orthorhombic Sc₂BiTe [Pbcm, No. 57] was studied in DFT-r2SCAN, where its crystallographic density Dx equals 6.62 g cm⁻³, its E_hull (compound itself excluded from the hull) equals -17 meV/atom, its E_coh per atom equals 4.26 eV atom⁻¹ and its density of states at the Fermi energy equals 0.50 per eV per atom.
Experiment gives Al2O3 (α (corundum), R-3c) a shear modulus of 159 GPa (ceramic, 99.9% pure). Experiment gives Al2O3 (α, R-3c) a Young's modulus of 390 GPa (ceramic). Within DFT-r2SCAN, tetragonal Al₂O₃ [P4/m, No. 83] is found to have a shear modulus μ of 66 GPa and a Young's modulus E of 171 GPa.
orthorhombic AuGaSiO₅ [Pmma, No. 51] was studied in r²SCAN+rVV10, where its formation energy per atom equals -1.80 eV atom⁻¹.
triclinic GaAl₂MoTe₆ [P1, No. 1] was studied in r²SCAN+rVV10, where its average volume per atom equals 29.6 Å^3/atom.
monoclinic YCoHfN₃ [C2/m, No. 12] was studied in DFT-r2SCAN, where its maximum magnetic moment on an individual atom equals 2.10 μ_B and its saturation magnetic polarisation Js equals 0.49 T.
orthorhombic Ga₂SiN₃ [Pnnm, No. 58] was studied in DFT-r2SCAN, where its crystallographic density Dx equals 5.03 g cm⁻³, its E_hull (compound itself excluded from the hull) equals 70 meV/atom and its E_coh per atom equals 4.91 eV atom⁻¹.
trigonal MnAlSiPS₃ [P3m1, No. 156] was studied in r²SCAN+rVV10, where its maximum magnetic moment on an individual atom equals 4.25 μ_B, its saturation magnetic polarisation Js equals 0.00 T and its energetic preference for ferromagnetism over the lowest-lying alternative ordering equals -19 meV per magnetic atom.
Be8SiB4 [R3m] was studied in DFT-r2SCAN, where its average volume per atom equals 7.9 Å^3/atom.